CsTbTe4 (space group P4/nbm) by r2SCAN+rVV10 -> effective hole mass parallel to the ab plane 0.26 m0
CaCl3F12 (space group R3c) by DFT (r2SCAN) -> magnetization 0.042 T, electron spin polarisation at εF -100 %
Al₂TlKI₈ (space group #148) by r2SCAN+rVV10 -> NN Al–I separation 2.53 angstrom, NN Tl–I separation 3.49 angstrom, NN K–I separation 3.95 angstrom
K2HF (space group R-3m) by DFT (r2SCAN) -> NN K–F separation 2.69 angstrom, NN K–H separation 2.78 angstrom